HfCoCuGa (space group F-43m, #216) was studied in DFT-r2SCAN, where its Fermi-level DOS including spin-orbit effects equals 0.29 per eV per atom.

CeMnI6 (space group P-31m) was studied in DFT-HSE06, where its maximum magnitude of the atomic-sphere moment μ(Mn) equals 4.60 μ_B.

V5W5Si6 (space group Cm, #8) was studied in DFT-r2SCAN, where its average volume per atom equals 13.7 Å³/atom.

Ta2NbBe9 (space group R-3m, #166) was studied in DFT-r2SCAN, where its L* equals 76, its CIELAB a* equals 2, its CIELAB b* (+ yellow, − blue) equals 2 and its CIELAB chroma C* equals 3.